Computed values

* SmMn$_2$Si$_2$ in I4/mmm, arsenic at the silicon position, 1/10 substitution: GGA-PBEsol energy of substitution -0.5 eV
* beta-Y$_2$Si$_2$O$_7$ in C2/m, aluminum at the silicon position, 1/6 substitution: MACE-MPA-0 (machine-learned potential) energy of substitution 1.3 eV
* BiSbSe$_3$ in C2/m, sheet, number of layers: 2: PBE+D3(BJ) electron affinity χ 4.9 eV
* ThCr2Si2-type BaCo$_2$As$_2$ (101) surface, t$_{film}$ = 3.8 Å: GGA-PBE net magnetization 0.4 Bohr magnetons per atom
* MnGeCl6 in R3, sheet, 2 layers: rev-vdW-DF2 ionization energy 6.4 eV
* Ni$_3$Pd (100) surface in Pmmn, t$_{film}$ = 8.4 Å: MEAM (force field) surface energy per unit area 1.5 J m-2
* Ge$_3$Si$_3$N$_8$ in R$\bar{3}$m: DFT-LDA calculated largest gap near E$_F$ 1.506 eV, calculated occupied-unoccupied gap 1.506 eV
* Ba$_3$LaAs$_2$ (100) surface in Immm, t$_{film}$ = 9.3 Å: r²SCAN electron work function 2.2 eV